Calculated properties

Q: What does DFT (PBEsol) give for LuNi₃Ru₃P₄ (Pm, monoclinic)?
A: The atomic volume is 12.7 A^3/atom.

Task: estimate the DFT (PBE) result for CuZnAs (F-43m).
Answer: atomic volume 16.6 A^3/atom